| Compound | Space group | Case | Functional | Remark | Result |
|---|---|---|---|---|---|
| gaseous Ru(C2H4) | - | name: (ethylene)ruthenium | G0W0@ωB97X-D3(BJ)//ωB97X-D3(BJ) | not checked against measurements | BE of occupied level 1 (levels counted from the highest, degeneracies grouped) 6.7 eV; BE of occupied level 2 (levels counted from the highest, degeneracies grouped) 6.8 eV; BE of occupied level 3 (levels counted from the highest, degeneracies grouped) 7.3 eV; BE of occupied level 4 (levels counted from the highest, degeneracies grouped) 7.7 eV; BE of occupied level 5 (levels counted from the highest, degeneracies grouped) 8.1 eV; BE of occupied level 6 (levels counted from the highest, degeneracies grouped) 8.3 eV |
| sinoite (Si2N2O) | - | O-site vacancy next to Al incorporated on the Si sublattice, charge -1, C1 symmetry | RPBE at r2SCAN's lattice | - | average Al–N bond length over 3 bonds to the defect Al 1.869 angstrom |
| a-HfO2 (6.7 OH/nm²) | - | C atom (in a molecule with no bond to the surface; bonded to 3 C and Ru; one of 2 alike) of intact adsorbed Ru(EtCp)2, coverage 0.84 per nm² | r2SCAN ΔSCF on r2SCAN+rVV10 geometries | not checked against measurements; one small patch, and a learned potential made the glass | core-level C 1s binding-energy shift (relative to C bonded to 3 C and Ru in gaseous Ru(EtCp)2) -0.66 eV; initial-state part of the C 1s shift (relative to C bonded to 3 C and Ru in gaseous Ru(EtCp)2) 0.23 eV; final-state (screening) part of the C 1s shift (relative to C bonded to 3 C and Ru in gaseous Ru(EtCp)2) -0.89 eV |
| gaseous Si(CF3)F | - | name: fluoro(trifluoromethyl)silicon | G0W0@ωB97X-D3(BJ)//ωB97X-D3(BJ) | - | BE of occupied level 7 (levels counted from the highest, degeneracies grouped) 20.0 eV |
| bare hex-La2O3(0001) | - | ordered monolayer of the amine C6H7N (R-NH2 → RNH2*, R = phenyl), 4.99 molecules per nm², 2 per cell | r2SCAN+rVV10 on rev-vdW-DF2 geometries | not checked against measurements | monolayer formation energy per molecule from the uncoated substrate and the vapor (negative values favorable) -0.90 eV |
| NiAl | Pm-3m | in tension along [221], other stresses relaxed | DFT (r2SCAN) | past the first instability in r2SCAN | shortest Ni–Al bond length at peak stress among bonds present in the unstrained crystal 2.44 angstrom; longest Ni-Al distance at maximum stress among pairs that are neighbours in the undeformed lattice 2.93 angstrom; shortest Ni–Ni bond length at peak stress among bonds present in the unstrained crystal 2.74 angstrom; longest Ni–Ni bond length at peak stress (bonds as defined in the unstrained crystal) 3.12 angstrom; shortest Al–Al bond length at peak stress among bonds present in the unstrained crystal 2.74 angstrom; longest Al–Al bond length at peak stress (bonds as defined in the unstrained crystal) 3.12 angstrom |
| gaseous GeMe2(OMe)2 | - | name: dimethoxydimethylgermane | G0W0@ωB97X-D3(BJ)//ωB97X-D3(BJ) | - | BE of occupied level 1 (levels counted from the highest, degeneracies grouped) 10.2 eV; BE of occupied level 2 (levels counted from the highest, degeneracies grouped) 10.6 eV; BE of occupied level 3 (levels counted from the highest, degeneracies grouped) 11.5 eV; BE of occupied level 4 (levels counted from the highest, degeneracies grouped) 11.7 eV; BE of occupied level 5 (levels counted from the highest, degeneracies grouped) 13.3 eV; BE of occupied level 6 (levels counted from the highest, degeneracies grouped) 14.3 eV |
| N2H4 on an initially clean (110) surface of In0.5Ga0.5As | - | coverage 0.69 per nm², intact | r2SCAN+rVV10 | the alloy is an ordered stand-in | shortest N_ads–Ga_surf bond distance 2.10 angstrom; largest adsorption-induced change in N-N bond length 0.022 angstrom; largest change in N–H bond distance upon adsorption 0.015 angstrom |
| transition state for the gas-phase protolysis reaction SiCl(CH3)3 + CH3SH → Si(CH3)3(SCH3) + HCl | - | singlet path | ωB97X-D3(BJ) | - | interatomic distance R(H-Cl) of the incipient bond 2.21 angstrom; Mayer bond order between the bond-forming H and Cl atoms 0.09 |
| H-covered InN(000-1) | - | reaction InCH3(g) + H* → InH(CH3)* (insertion in a surface bond) at a surface N atom, H on three top atoms in four, 1.30 nm² cell | rev-vdW-DF2//r2SCAN+rVV10 | not checked against measurements | transition-state energy relative to the adsorbed state 1.59 eV; ΔE‡ measured from the infinitely separated reactants 0.35 eV; E_a,rev 0.90 eV |
| AlAs | - | H in an interstitial position next to an Al-site vacancy, in its lowest form at each charge | DD-r2SCAN | not checked against measurements | relaxation volume for q = -1, E_F at the VBM -2.6 Å^3; relaxation volume for q = -1, E_F at the CBM 0.4 Å^3; (dE_f/dε_∥)_min over orientations, (001) biaxial strain, tension positive, q = -1, E_F = E_VBM -9 meV/%; (dE_f/dε_∥)_max over orientations, (001) biaxial strain, tension positive, q = -1, E_F = E_VBM 24 meV/%; lowest slope of formation energy vs. tensile strain among defect orientations, uniaxial stress along [110], charge -1, Fermi level at the valence band maximum -22 meV/%; max ∂E_form/∂ε for [110] uniaxial stress, tension positive, maximum taken over orientations, charge state q = -1, ε_F = VBM 25 meV/% |
| amorphous InGaO_x (In/Ga = 2/1) | - | Ga atom (neighbours O at 1.84, 1.88, 1.98 and 2.04 Å; H at 1.77 Å; nearest metal In at 3.30 Å; 1.77 Å from the defect) at an O vacancy holding one H (charge +1; as H on metal; the missing O was bonded to 1 In and 2 Ga; nearest metals Ga at 1.8 Å, Ga at 2.0 Å, In at 2.6 Å, In at 3.3 Å and In at 3.3 Å) | HSE06 ΔSCF on r2SCAN geometries | not checked against measurements; a learned potential made the glass; without the cell's charged background, about 0.2 eV higher per unit of positive charge | ΔBE(Ga 2p) relative to the Ga mean in the defect-free film 0.34 eV |
| α-Al2O3 | R-3c | Ge on Al's site next to Si on Al's site, charge -1, spin 1/2, about C3 symmetry, nucleus: Si with 6 O at 1.77 to 1.87 Å, part of the defect, 3.29 Å from the atom with the most spin | r2SCAN on HSE06 geometries | this charge is never the stable one; the isotropic part lacks core polarization | isotropic ²⁹Si hyperfine parameter A_iso 1.71 MHz; anisotropic ²⁹Si hyperfine constant b (A∥ = a + 2b) -0.49 MHz |
| anatase TiO2 | I41/amd | Co incorporated on the Ti sublattice, net spin 2 μB at charge +1 and 1 μB at charge 0 | DFT (r2SCAN) | the same atoms are lower as another defect; such energies were too low in their lab check | vertical luminescence energy for conduction-band electron capture, initial defect charge +1 1.23 eV |
| amorphous GaZnO_x (Ga/Zn = 2/1) | - | O atom (of a hydroxyl; neighbours Ga at 1.94 Å (which has 5 O), Ga at 2.01 Å (5 O); H at 0.983 Å; 0.98 Å from the defect) at interstitial H (charge +1; as a hydroxyl; nearest metals Ga at 2.4 Å, Ga at 2.5 Å, Zn at 2.8 Å, Zn at 2.9 Å and Zn at 3.3 Å) | r2SCAN with half a core hole | such values missed their lab check; a learned potential made the glass; includes a lasting rearrangement of the glass | chemical shift of the O K absorption edge onset vs. the same atom with the defect absent 2.32 eV; O K-edge absorption centroid shift relative to the same atom without the defect 1.31 eV |
| Ru | P63/mmc | W randomly substituted for Ru, 12.0 per 100 lattice sites, atoms at rest, averaged over directions | LDA + Kubo-Greenwood on PBEsol geometries | - | electrical resistivity in the T → 0 limit 18.3 μΩ·cm; concentration-normalised residual resistivity of the defects 1.5 μΩ cm per % of sites |
| an SnS-type monolayer of SnGeSeTe (Ge and Se above, Sn and Te below) | - | in a form with the polar displacement turned along the zigzag axis, on the polar form's lattice | r2SCAN+rVV10 | not checked against measurements; the gap closes away from the polar form, so it's sensitive to the k-mesh | energy relative to the polar phase 340.57 meV per 4-atom cell |
| amorphous InZnO_x (In/Zn = 1/5) | - | Zn atom (bonded to 4 O; 3.20 Å from the defect) at an O vacancy (charge 0; the missing O was bonded to 4 Zn; nearest metals Zn at 1.7 Å, Zn at 1.7 Å, Zn at 1.8 Å, Zn at 2.4 Å and Zn at 3.2 Å) | LAK on r2SCAN geometries | such values missed their lab check; a learned potential made the glass | ⁶⁷Zn quadrupole coupling constant (C_Q) 17.1 MHz |
| hydroxylated β-Ga2O3(010) with 5.8 terminal and 5.8 bridging OH/nm² | - | reaction O-SnMe3* + H2O → O-SnMe2(OH)* + CH4 (co-reactant's ligand exchange; following O-H* + SnMe4 → O-SnMe3* + CH4; the grafted Sn is bonded to one O of the surface), 1.37 nm² cell | transition-state theory on ωB97M-V//r2SCAN+rVV10 | r2SCAN+rVV10 missed its lab check on barriers | decadic logarithm of the rate per available site in 1/s, from the gas phase over the barrier, at 1 Torr and 100 °C -7.1; decadic logarithm of the rate per available site in 1/s, from the gas phase over the barrier, at 1 Torr and 200 °C -5.5; decadic logarithm of the rate per available site in 1/s, from the gas phase over the barrier, at 1 Torr and 300 °C -4.4; decadic logarithm of the rate per available site in 1/s, from the gas phase over the barrier, at 1 Torr and 400 °C -3.6; log10 of the rate coefficient in s⁻¹ for crossing the barrier out of the adsorbed state at 100 °C -6.7; log10 of the rate coefficient in s⁻¹ for crossing the barrier out of the adsorbed state at 200 °C -2.7 |
| biaxially strained H-passivated Si(001)-2×1 (ε = −1.5%) | - | neutral In atom on Si's site, 2.29 nm² cell | HSE06-D3(BJ)//r2SCAN+rVV10 | its k-points omit Γ, so the gap may be too wide | theoretical gap of the thin slab with its surface states (with In in the top atomic layer, without that site's H) 1.62 eV; highest occupied level of the slab (with In in the top atomic layer, without that site's H, relative to vacuum) -5.08 eV; lowest unoccupied level of the slab (with In in the top atomic layer, without that site's H, relative to vacuum) -3.46 eV |
| metathesis reaction HfH3Cl + AlH3 → HfH4 + AlH2Cl in the gas phase | - | - | PW6B95-D3(BJ)//ωB97X-D3(BJ) | not checked against measurements | ΔH_rxn at 298 K 62.2 kJ mol⁻¹ |
| α-AlF3(11-20) | - | reaction Al(PMe3)* + PMe3(g) → Al(PMe3)2* at a top Al atom (originally bonded to 5 F), 1.39 nm² cell | r2SCAN+rVV10 | not checked against measurements; a state may be metastable | ΔE_rxn for the ligand-uptake step -0.21 eV |
| GaAs | - | Ga-site vacancy next to N incorporated on the As sublattice, in its lowest form at each charge | hybrid DFT (HSE06) | - | ΔE_f (q = -3, E_F = E_VBM) at a hydrostatic volume change ΔV/V_0 = -1.5% -229 meV; ΔE_f (q = -3, E_F = E_VBM) at a hydrostatic volume change ΔV/V_0 = +1.5% 202 meV; change in defect formation energy at -2% biaxial strain in the (001) plane, most favorable orientation, charge state -3, Fermi level at the VBM -632 meV; change in defect formation energy at +2% biaxial strain in the (001) plane, most favorable orientation, charge state -3, Fermi level at the VBM -140 meV; strain-induced shift in formation energy for the lowest-energy defect orientation, uniaxial stress along [110], -1% strain, q = -3, E_F = E_VBM -293 meV; strain-induced shift in formation energy for the lowest-energy defect orientation, uniaxial stress along [110], +1% strain, q = -3, E_F = E_VBM -56 meV |
| YPt2Si2 | I4/mmm | - | DFT (PBEsol) | not checked against measurements; the lattice has imaginary phonons at 295 K in one or more functionals | combined area of the spin-up and spin-down Fermi surfaces 27.7 Å⁻²; average carrier speed at the Fermi level 5.74 ×10⁵ m/s; density of states at the Fermi level 0.564 states/(eV atom) |